Within PBEsol, RbCsO2 in Pmmn (superlattice period 1 + 1) is found to have a mean interatomic distance between cesium and its 6 nearest neighbouring atoms of 2.951 Å.